r2SCAN meta-GGA predicts that $\mathrm{As_{S}}$ in gadolinium sulfofluoride (space group P4/nmm) (1/8 substitution) has a net μ$_{spin}$ per cell of 57 Bohr magnetons and a maximum local spin moment of 6.995 Bohr magnetons. r2SCAN+D3(BJ) predicts that $\mathrm{Cd_{Cu}}$ in Ba$_3$Sc$_2$Cu$_2$O$_5$S$_2$ (space group I4/mmm) (1/4 substitution) has a net μ$_{spin}$ per cell of 0.996 Bohr magnetons and a maximum local spin moment of 0.207 Bohr magnetons. rVV10 predicts that $\mathrm{Se_{Cl}}$ (site 2 of 3) in α-technetium(III) chloride (1/18 substitution) (remark: doubtful: it relaxed to a cell whose proportions differ from the given one's by over 8%) has a net μ$_{spin}$ per cell of 1 Bohr magnetons and a maximum local spin moment of 0.426 Bohr magnetons. r2SCAN meta-GGA predicts that Ti substituting for Y in Y3InO6 (space group R-3) (1 in 12) has a net μ$_{spin}$ per cell of 1 Bohr magnetons and a maximum local spin moment of 0.739 Bohr magnetons. r2SCAN+rVV10 predicts that In substituting for Pb (site 3 of 7) in Pb7SSe4Te2 (space group Fmm2) (1 in 14) (remark: doubtful) has a net μ$_{spin}$ per cell of 0.333 Bohr magnetons and a maximum local spin moment of 0.090 Bohr magnetons. r2SCAN+D3(BJ) gives Nb substituting for Ca in CaGe2O5 (space group P-1) (16.7% Nb) (remark: doubtful: the moment doesn't fit the electron count, so bands are partly filled on this k-mesh) a net μ$_{spin}$ per cell of 2.066 Bohr magnetons and a maximum local spin moment of 1.175 Bohr magnetons. r2SCAN+rVV10 predicts that $\mathrm{Pb_{Ti}}$ in ilmenite nickel titanium oxide (1/8 substitution) (remark: not the ground state) has a net μ$_{spin}$ per cell of 16 Bohr magnetons and a maximum local spin moment of 1.655 Bohr magnetons. r2SCAN+D3(BJ) gives Sb substituting for Se in TeOSe (space group P21/m) (1 in 8) a net μ$_{spin}$ per cell of 1 Bohr magnetons and a maximum local spin moment of 0.399 Bohr magnetons.